Crystal; Method; Remark; Rate per path of hopping along the step's foot (25 °C) [s⁻¹]; Rate per path of hopping along the step's foot (100 °C) [s⁻¹]; Rate per path of hopping along the step's foot (250 °C) [s⁻¹]; Rate per path of hopping along the step's foot (400 °C) [s⁻¹]
adsorbed Ir monomer at a type-B step (triangular microfacet) on Pd(111); transition-state theory on PBEsol; "the same calculation in r2SCAN+rVV10 missed its lab check on barriers; the adatom is metastable, as it's lower once it enters or rearranges the surface"; 1.4; 400; 240000; 8.5e+06
a single Ti adatom at an A step (with a square microfacet) of Pt(111); transition-state theory on PBEsol; the same calculation in r2SCAN+rVV10 missed its lab check on barriers; 0.0087; 8.3; 21000; 1.6e+06